Within DFT-LDA, Al3NPAs (P3m1) (+2% biaxial strain in the (0001) plane, other dimensions held) is found to have a total energy per atom referenced to zero strain of 9.122 meV per atom and a mean in-plane stress σ∥ (positive = tensile) of 4.098 GPa. Within PET-OMAD-S (machine-learned potential), rutile GeO2 (No. 136) ((001) plane strained biaxially by +1%) is found to have a total energy per atom referenced to zero strain of 2.035 meV per atom and a mean in-plane stress σ∥ (positive = tensile) of 3.379 GPa. antifluorite Na2Te (+0.8% uniaxial deformation along [111]) was studied in PW91, where its total energy per atom referenced to zero strain equals 0.131 meV per atom and its uniaxial stress (tension positive) equals 0.238 GPa. pyrite-type MgTe2 ((111) plane strained biaxially by -0.75%) was studied in PET-OMat-S+D3(BJ) (machine-learned potential), where its total energy per atom referenced to zero strain equals 0.921 meV per atom and its mean in-plane stress σ∥ (positive = tensile) equals -0.695 GPa. Within SevenNet-l3i5 (machine-learned potential), NiFe (C2/m) (-0.75% biaxial strain in the (001) plane) is found to have a total energy per atom referenced to zero strain of 0.651 meV per atom and a mean in-plane stress σ∥ (positive = tensile) of -1.223 GPa. VW (No. 141) ((001) plane strained biaxially by -4.5%) was studied in PET-MAD-S 1.6 (machine-learned potential), where its total energy per atom referenced to zero strain equals 69.81 meV per atom and its mean in-plane stress σ∥ (positive = tensile) equals -18.69 GPa. Within WC, PtNi3Ge4 (Pmc21) (+1.5% uniaxial strain along [100]) (remark: doubtful) is found to have a total energy per atom referenced to zero strain of 0.690 meV per atom. Within r2SCAN meta-GGA, Cd2STe (Cm) (+3% biaxial strain in the (010) plane, other dimensions held) (remark: doubtful) is found to have a total energy per atom referenced to zero strain of 15.99 meV per atom. Within DFT-LDA, In2AlSb3 (No. 156) (+2% uniaxial deformation along [11-20]) is found to have a total energy per atom referenced to zero strain of 2.270 meV per atom and a uniaxial stress (tension positive) of 1.278 GPa. CaMgHf2P4 (No. 123) (applied [110]–[001] shear of +2.25%) was studied in r2SCAN meta-GGA, where its total energy per atom referenced to zero strain equals 1.571 meV per atom and its shearing stress equals 1.169 GPa. Zn2SSe (P-4m2) (+2.4% uniaxial strain along [001], other dimensions held) was studied in PBEsol+U, where its total energy per atom referenced to zero strain equals 2.233 meV per atom and its uniaxial stress (tension positive) equals 2.314 GPa. Within PET-MAD-S 1.6 (machine-learned potential), Bi2Se3O10 (No. 15) (-3.6% (001) biaxial strain, out-of-plane dimension fixed) is found to have a total energy per atom referenced to zero strain of 10.79 meV per atom and a mean in-plane stress σ∥ (positive = tensile) of -3.655 GPa. InGaO3 (No. 148) ((0001) plane strained biaxially by -2.4%) was studied in PET-MAD-S 1.6 (machine-learned potential), where its total energy per atom referenced to zero strain equals 16.70 meV per atom and its mean in-plane stress σ∥ (positive = tensile) equals -10.28 GPa. Within DFT (PBE), In3Ga4AlAs8 (No. 6) ((001) plane strained biaxially by -1%) is found to have a total energy per atom referenced to zero strain of 2.010 meV per atom and a mean in-plane stress σ∥ (positive = tensile) of -1.191 GPa. A nanosheet of SnO (isotropic in-plane strain of -1%) was studied in DFT (PBE), where its total energy per atom referenced to zero strain equals 2.159 meV per atom and its mean in-plane stress (σxx + σyy)/2 (negative in compression) equals -0.722 N/m. NaLiMn4S8 (No. 216) (+1% (110) biaxial strain, out-of-plane dimension fixed) was studied in PET-OMat-S (machine-learned potential), where its total energy per atom referenced to zero strain equals 0.803 meV per atom and its mean in-plane stress σ∥ (positive = tensile) equals 0.728 GPa.